With HSE06 with spin-orbit coupling where it matters, at 300 K, we obtain for Mg2ZnBeTe4 (Pmn21) (carriers: holes) a valence-band DOS effective mass m$_d$* from HSE06 of 0.60 m₀.
With r2SCANh, we obtain for Ag$_{24}$AlF$_{48}$GdRh$_6$ (P$\bar{1}$) a V/N of 14 A^3/atom.
Calculations on the NiSn (10$\bar{1}$0) surface (P6$_3$/mmc) (slab: large) with r²SCAN yield a H adsorption energy (r2SCAN) of -0.62 eV, a CO adsorption energy (r2SCAN) of -1.61 eV and a difference in adsorption energy (H minus CO) at the r2SCAN level of 0.99 eV.
Calculations on Pb$_{31}$Se$_{32}$Te (P1) with HSEsol yield a formation energy per atom of -0.6 eV atom⁻¹.